First-principles data

| Crystal | System | Functional | Remark | Fermi contact coupling of 95Mo at the atom carrying the most spin, charge state 0 [MHz] |
|---|---|---|---|---|
| Mo vacancy near the interface of a-HfO2 on single-layer MoS2 | z = 3.1 Å into the ML MoS2 from interface 2, site with 6 S nearest neighbours | HSE06+D3(BJ) | one site in one model; the carrier is trapped on other atoms nearby; this method missed its lab check | 25.4 |